* a-InGaZnO4, O atom (bonded to 2 In and 1 Ga at 1.89 to 2.10 Å), quenched sample no. 3, free of defects: r2SCAN with semicore states (remark: such values missed their lab check; a learned potential made the glass) ¹⁷O quadrupolar coupling constant C_Q 5.74 MHz
* Ge, Li_Ge, -1 charge state with 2 unpaired e⁻: r2SCAN (remark: rough, as its electronic state depends on the k-points) nearest-neighbor Li–Ge distance 2.36 Å, d(Li–Ge) for the 2nd–4th nearest Ge atoms 2.43 Å